{"formula": "PbCdOF2", "sg": "Cmcm", "xc": "r2SCAN+rVV10", "mean Bader basin volume (Pb) [Å³]": 20.8, "mean Bader basin volume (Cd) [Å³]": 14.8, "mean Bader basin volume (O) [Å³]": 14.3, "mean Bader basin volume (F) [Å³]": 13.6}